1. wurtzite BeO (space group P63mc), interstitial H next to interstitial H, in its lowest form at each charge: r²SCAN (remark: the pair may not be bound; not checked against measurements) lowest principal value of the defect elastic dipole, q = +2, Fermi energy at the valence-band maximum (expansion positive) 5.9 eV, middle of the three eigenvalues of the elastic dipole P, charge state q = +2, Fermi level pinned at the VBM, P > 0 for expansion 8.0 eV, highest principal component of the elastic dipole tensor, P_max (charge state +2, Fermi level at the valence band maximum, positive for expansion of the host) 24.1 eV
2. cubic molybdenum (space group Im-3m, #229), S(i), most stable position, S coordination: 6 Mo: r²SCAN S vibrational energy ħω (lowest of three modes, frozen host lattice) 46 meV, intermediate ħω of the three localized S modes in a rigid host lattice 46 meV, ħω_max of the three S modes (fixed host) 73 meV
3. Si0.5Ge0.5(100)-(2×1), with one H on each dimer atom, then modified (H replaced by F: 1.6 per nm²), recoil ejection of F from the surface, kick along the outward normal to the F atom, which has 1 F-Si bond to the surface and is outermost, 1.22 nm² cell at 0 K: HSE06 on r2SCAN geometries (remark: not checked against measurements) energy to remove a neutral F atom to infinity without relaxation 5.74 eV
4. amorphous phase of In-Ga-Zn-O with 2:1:2 cation stoichiometry, O atom (bonded to 4 In at 2.08 to 2.46 Å), undefected host, quenched structure no. 1: LAK on r2SCAN geometries (remark: such values missed their lab check; a learned potential made the glass) ¹⁷O quadrupolar coupling constant C_Q -3.02 MHz
5. sapphire (alumina), Ga(Al), total magnetic moment 1 μB for q = -1 and 0 μB for q = -2: HSE06 + one-dimensional multiphonon theory (remark: one charge is never the lowest (negative U); such values missed their lab check badly, and real capture can be far faster) direct multiphonon-emission cross section for conduction-band electron capture at room temperature, q = -1 1.3e-16 cm², direct multiphonon-emission cross section for conduction-band electron capture at 150 K, q = -1 2.1e-17 cm², direct multiphonon-emission cross section for conduction-band electron capture at 450 K, q = -1 3.2e-16 cm², electron capture coefficient C_n at room temperature by direct multiphonon capture, initial charge state -1 2.4e-09 cm³/s, local Arrhenius activation energy of the electron-capture cross-section σ_n at about 300 K, trap charge -1 before capture 0.06 eV
6. (0001) face of beta-Si3N4 carrying 6.0 NH2 sites and 6.0 NH sites per nm², band of the symmetric C-H stretch of CH3 bonded to N (one mode per cell) at the reacting site after the step N-H* + SiMe2(NMe2)2 → N-SiMe(NMe2)2* + CH4, A_cell = 1.5 nm²: PBEsol (remark: the product may have lower forms) d_avg of the bonds involved in the stretching mode 1.113 Å
7. zinc-blende GaAs (space group F-43m), Mg migration by the interstitial mechanism, path: the lowest for long-range travel, charge +2: HSE06 (remark: a rival form or path lies close; the same calculation in r2SCAN missed its lab check) lowest eigenvalue of the saddle-point elastic dipole tensor relative to the orientation-averaged ground state (positive for lattice expansion) -1.7 eV, intermediate principal value of the saddle-point elastic dipole tensor relative to the orientation-averaged ground state (positive = expansive) 3.1 eV, highest principal value of the activation elastic dipole tensor (saddle point minus orientation-averaged ground state, positive for expansion) 3.1 eV
8. clean Ru(0001) surface, reaction Ta(NMe2)5 → C10H29N5Ta* + H* (by C-H scission; Ta(NMe2)5 = pentakis(dimethylamido)tantalum) at a full inhibitor layer of butanethiol (bound by BuSH → C4H9S* + ½ H2; 5.7 per nm²), at a gas pressure of 10 Pa, in a 1.57 nm² simulation cell: transition-state theory on r2SCAN+rVV10 (remark: not checked against measurements; a surface atom is drawn up, over an unknown barrier; from a constrained structure, not a true saddle; with estimated vibrations) Arrhenius parameter E_a for the rate constant from the adsorbed state at 250 °C 6.25 eV, log10 of the pre-exponential factor for the reaction from the adsorbed state in s⁻¹ at 250 °C 9.6, log10 of the first-order rate constant for reaction of the adsorbed species, in s⁻¹, at 250 °C -50.6, log10 of the reactive uptake coefficient at 250 °C -64.7
9. N vacancy in the near-interface region of Si3N4 on polar-face Al0.25Ga0.75N, Si3N4/Al0.25Ga0.75N interface #2 (N-polar, (000-1)), 5.3 Å on the amorphous Si3N4 side, bonded to 3 Si: HSE06 (remark: one site in one model; a metastable level; includes a wider rearrangement of the stack; not converged with the cell's size; this method missed its lab check) defect transition level (+3/+2) above E_V of Al0.25Ga0.75N 2.20 eV, depth of the (+3/+2) level below the Al0.25Ga0.75N conduction band minimum 1.52 eV, +3/+2 CTL referenced to the VBM of amorphous Si3N4 1.50 eV, E_CBM(a-Si3N4) − ε(+3/+2) 2.95 eV
10. Ta at the coincidence interface of Cu(111) with β-Si3N4(0001), substituting for Cu 0.7 Å from the interface plane, one solute atom per 0.50 nm², matched at 9:1 surface cells, rotated by 0°, Si3N4 strained by -0.3% and -0.3%: r²SCAN (remark: not checked against measurements; an idealized interface, with no sites tried inside the Si3N4) E_seg relative to a substitutional site in bulk Cu (negative if bound) -0.67 eV
11. amorphous-phase InGaZnO4, O atom (bonded to 4 In; 3.52 Å from the defect) at interstitial H (charge +1; as a hydroxyl; nearest metals Ga at 2.4 Å, In at 2.5 Å, In at 2.7 Å, In at 2.9 Å and In at 3.0 Å): r²SCAN (remark: not checked against measurements; a learned potential made the glass; without the cell's charged background, about 0.2 eV higher per unit of positive charge; with the core hole its sign may differ) ΔE_B(O 1s, initial state) with respect to the pristine-film O average 0.34 eV, ΔE_B(O 1s, initial state) with respect to the same site in the defect-free cell 0.06 eV
12. amorphous Ga-Zn-O with Ga:Zn = 1:5, O atom (bonded to 1 Ga and 2 Zn; 2.90 Å from the defect) (the lower in coupling of 2 such) at an O vacancy holding one H (charge -1; as H on metal; the missing O was bonded to 1 Ga and 2 Zn; nearest metals Zn at 1.8 Å, Zn at 2.1 Å, Zn at 2.7 Å, Zn at 2.7 Å and Ga at 2.9 Å): LAK on r2SCAN geometries (remark: such values missed their lab check; a learned potential made the glass; metals trap two of the electrons, and in HSE06 such forms are almost never as stable as charge +1) ¹⁷O quadrupolar coupling constant C_Q 3.66 MHz